Ni2AlSiGe2 [P1] by LDA => density of electronic states g(E) within roughly 0.4 eV on either side of the Fermi level 0.254 states/eV per atom
Ba4Sc3O10 [I4/mmm], neutral V_Ba (9-fold site), calculated in a cell of 34 atoms by vdW-DF3-opt1 => density of electronic states g(E) within roughly 0.4 eV on either side of the Fermi level 1.087 states/eV per atom
CoPdNi2 [P3m1], (11-20) slab, film thickness 7.7 Å by r²SCAN => work function 4.4 eV
TaNbMoMn [P4mm], (110) slab, film thickness 6.6 Å by r²SCAN (remark: doubtful: the cells may be in different spin or electronic states, so their differences needn't come from the stated change) => net spin moment 0.6 Bohr magnetons per atom
UWN4 [P4/mmm] by PBEsol+SOC => cell volume per atom 11 Å^3/atom
MgVO3 [Cmcm], Bi_Mg, 1 out of 6 by PBE0 (remark: doubtful) => theoretical widest gap in the density of states around EF 2.338 eV
Pt6NiZn2 [Fmmm], neutral V_Pt (next to 2 Ni, 8 Pt and 2 Zn), relative to the pure elements, supercell of 27 atoms by MACE-MPA-0 (machine-learned potential) => formation energy E_f 1.4 eV
Ti4MoIr5 [P4/mmm] by GGA-PBEsol => density of electronic states g(E) within roughly 0.2 eV on either side of the Fermi level 0.950 states/eV per atom
KNaZnSe2 [C2/c], (001) surface, 10.8 Å film by r2SCAN+D3(BJ) => theoretical lowest direct bandgap 2.536 eV
LaIrAl6 [P4/mmm], neutral Al interstitial, 32-atom cell, from the pure elements by HSE06 (remark: doubtful: it includes the strain energy of another functional's geometry) => formation energy E_f 0.6 eV
BaScAuTe3 [Cmcm], (110) slab, film thickness 12.5 Å by GGA-PBEsol => mean nearest-neighbour (NN) spacing 2.823 Å, film thickness t from the outermost nuclear positions 12.25 Å, closest atom–atom distance 2.596 Å
BaAu3Si [I4mm] by PET-OMat-S (machine-learned potential) => B0 70 GPa